Computed values

With r2SCAN+rVV10 with HSE06 band edges, we obtain for V_C in monoclinic C10H8Dy2N4O14S [C2/c] (site 8f at 0.08 0.48 0.09) (remark: 4f levels left out) a transition level above valence band (+1/0) of 0.49 eV, a transition level below conduction band (+1/0) of 4.03 eV, a transition level above valence band (0/-1) of 3.29 eV and a transition level below conduction band (0/-1) of 1.23 eV.
With r2SCAN+rVV10, we obtain for V_Ta^× in 1T-CS2Ta2 [P-3m1] (Ta-rich) a unrelaxed formation energy of 6.27 eV and a change of net moment of 0.0 μB.